With r²SCAN, we obtain for Sc$_3$RuGe$_3$ (C2/m, #12) a ħω_p (intraband, unscreened) of 2.45 eV, a minimum unscreened plasma energy over polarizations of 2.18 eV, an energy of the lowest plasmon mode of 16.75 eV, a solar absorptance at zero transmittance of 51 %, a VLT (10 nm film) of 29 % and a width of the hyperbolic frequency range of 0.00 eV.
With r²SCAN, we obtain for CoPd$_3$Al$_6$ (P3m1, #156) a ħω_p (intraband, unscreened) of 5.30 eV, a minimum unscreened plasma energy over polarizations of 4.18 eV, an energy of the lowest plasmon mode of 17.13 eV, a solar absorptance at zero transmittance of 43 %, a VLT (10 nm film) of 33 % and a width of the hyperbolic frequency range of 0.00 eV.
With r²SCAN, we obtain for SrMgAuSn$_2$ (I$\bar{4}$m2, #119) a ħω_p (intraband, unscreened) of 4.35 eV, a minimum unscreened plasma energy over polarizations of 3.98 eV, an energy of the lowest plasmon mode of 12.18 eV, a solar absorptance at zero transmittance of 49 %, a VLT (10 nm film) of 28 % and a width of the hyperbolic frequency range of 0.00 eV.
Calculations on Nb$_{12}$IrGa$_3$ (Pmmm, #47) with r²SCAN yield a ħω_p (intraband, unscreened) of 2.97 eV, a minimum unscreened plasma energy over polarizations of 2.60 eV, an energy of the lowest plasmon mode of 20.05 eV, a −ε$_1$/ε$_2$ at 633 nm of 0.18, a solar absorptance at zero transmittance of 34 % and a VLT (10 nm film) of 15 %.
With r²SCAN, we obtain for Ir$_{12}$In$_2$Si$_7$ (P$\bar{6}$, #174) a ħω_p (intraband, unscreened) of 1.47 eV, a minimum unscreened plasma energy over polarizations of 1.40 eV, an energy of the lowest plasmon mode of 23.40 eV, a solar absorptance at zero transmittance of 45 %, a VLT (10 nm film) of 22 % and a width of the hyperbolic frequency range of 0.00 eV.
Calculations on TaSn (P2$_1$3, #198) with r²SCAN yield a ħω_p (intraband, unscreened) of 3.79 eV, an energy of the lowest plasmon mode of 17.85 eV, a solar absorptance at zero transmittance of 49 %, a VLT (10 nm film) of 27 % and a mean imaginary part of the interband dielectric function from 800 to 2500 nm of 28.
Calculations on HfRu$_6$P$_4$ (P$\bar{6}$m2, #187) with r²SCAN yield a ħω_p (intraband, unscreened) of 2.84 eV, a minimum unscreened plasma energy over polarizations of 2.15 eV, an energy of the lowest plasmon mode of 23.65 eV, a solar absorptance at zero transmittance of 46 %, a VLT (10 nm film) of 18 % and a width of the hyperbolic frequency range of 0.00 eV.
With r²SCAN, we obtain for Fe$_2$RhCu (Cmmm, #65) a ħω_p (intraband, unscreened) of 5.88 eV, a minimum unscreened plasma energy over polarizations of 5.49 eV, a −ε$_1$/ε$_2$ at 633 nm of 0.19, a solar absorptance at zero transmittance of 36 %, a VLT (10 nm film) of 18 % and a width of the hyperbolic frequency range of 0.00 eV.
Calculations on Ca$_4$CuZn$_3$ (Pmm2, #25) with r²SCAN yield a ħω_p (intraband, unscreened) of 4.65 eV, a minimum unscreened plasma energy over polarizations of 3.34 eV, an energy of the lowest plasmon mode of 10.82 eV, a −ε$_1$/ε$_2$ at 633 nm of 1.5, a solar absorptance at zero transmittance of 26 % and a VLT (10 nm film) of 46 %.
With r²SCAN, we obtain for Cu$_8$ZnAl$_4$ (Pmm2, #25) a ħω_p (intraband, unscreened) of 6.11 eV, a minimum unscreened plasma energy over polarizations of 5.23 eV, an energy of the lowest plasmon mode of 15.30 eV, a −ε$_1$/ε$_2$ at 633 nm of 0.64, a solar absorptance at zero transmittance of 27 % and a VLT (10 nm film) of 22 %.
Calculations on LaScGa4 (P6/mmm) with r²SCAN yield a ħω_p (intraband, unscreened) of 4.12 eV, a minimum unscreened plasma energy over polarizations of 3.86 eV, an energy of the lowest plasmon mode of 13.96 eV, a solar absorptance at zero transmittance of 42 %, a VLT (10 nm film) of 21 % and a width of the hyperbolic frequency range of 0.00 eV.
With r²SCAN, we obtain for Mg$_{16}$InAl$_{12}$ (I$\bar{4}$3m, #217) a ħω_p (intraband, unscreened) of 4.39 eV, an energy of the lowest plasmon mode of 12.86 eV, a −ε$_1$/ε$_2$ at 633 nm of 1.6, a solar absorptance at zero transmittance of 16 %, a VLT (10 nm film) of 12 % and a mean imaginary part of the interband dielectric function from 800 to 2500 nm of 98.
With r²SCAN, we obtain for Ca$_2$LaAg$_6$ (P6/mmm, #191) a ħω_p (intraband, unscreened) of 4.28 eV, a minimum unscreened plasma energy over polarizations of 4.03 eV, an energy of the lowest plasmon mode of 9.35 eV, a −ε$_1$/ε$_2$ at 633 nm of 1.2, a solar absorptance at zero transmittance of 31 % and a VLT (10 nm film) of 43 %.
With r²SCAN, we obtain for Sr$_2$PdPtSn$_4$ (Amm2, #38) a ħω_p (intraband, unscreened) of 4.39 eV, a minimum unscreened plasma energy over polarizations of 4.07 eV, an energy of the lowest plasmon mode of 12.57 eV, a solar absorptance at zero transmittance of 46 %, a VLT (10 nm film) of 31 % and a width of the hyperbolic frequency range of 0.00 eV.
With r²SCAN, we obtain for Y$_2$FeRh$_2$Ir$_2$B$_4$ (Fmmm, #69) a ħω_p (intraband, unscreened) of 2.88 eV, a minimum unscreened plasma energy over polarizations of 2.80 eV, an energy of the lowest plasmon mode of 17.75 eV, a solar absorptance at zero transmittance of 47 %, a VLT (10 nm film) of 23 % and a width of the hyperbolic frequency range of 0.00 eV.
Calculations on TiCuGaAl (Pmmm) with r²SCAN yield a ħω_p (intraband, unscreened) of 4.71 eV, a minimum unscreened plasma energy over polarizations of 4.39 eV, an energy of the lowest plasmon mode of 16.34 eV, a solar absorptance at zero transmittance of 48 %, a VLT (10 nm film) of 27 % and a width of the hyperbolic frequency range of 0.00 eV.